Calculated properties

Au2SbS2 in No. 12 by r2SCAN+rVV10 -> electron effective mass 0.30 electron masses
C7H2Ag2O6 in No. 15 by r2SCAN+rVV10 shifted to the HSE06 gap -> onset of direct absorption at 1 per μm 3.23 eV, theoretical onset above band gap 0.16 eV, onset of direct absorption at 10 per μm 3.33 eV, direct absorption at 589 nm 0.00 per μm, efficiency of an ideal solar cell 0.5 μm thick by direct absorption 2.5 %
Zn2Al3 in No. 12 by r2SCAN -> electrons per atom (filled shells, Zn 3d) 9.9, band centre from the Fermi level (filled shells, Zn 3d) -7.98 eV, electrons per atom (filled shells, Al 3p) 2.4, band centre from the Fermi level (filled shells, Al 3p) -4.48 eV
Ba3NiZn3 in No. 12 by r2SCAN -> elastic constant (C11) 25.1 GPa, elastic constant (C12) 16.8 GPa, elastic constant (C13) 17.7 GPa, elastic constant (C22) 36.4 GPa, elastic constant (C23) 21.7 GPa, elastic constant (C33) 41.2 GPa
ZnCoF6 in No. 163 by r2SCAN+U -> electron effective mass 38.00 electron masses
Mg12RhCu6 in No. 204 by r2SCAN -> mean Bader basin volume (Mg) 7.4 Å³, mean Bader basin volume (Rh) 62.5 Å³, mean Bader basin volume (Cu) 29.8 Å³
La2Ir2Pt2P3 in No. 119 by r2SCAN -> reflectance (450 nm) 44 %, reflectance (550 nm) 38 %, reflectance (633 nm) 44 %, reflectance (650 nm) 45 %
La3Pd4Cu4 in No. 71 by r2SCAN -> field gradient Vzz (Pd) -2.51 ×10²¹ V/m², field gradient's asymmetry (Pd) 0.84, quadrupole coupling size (Pd) 40.0 MHz, highest NQR line (Pd) 10.9 MHz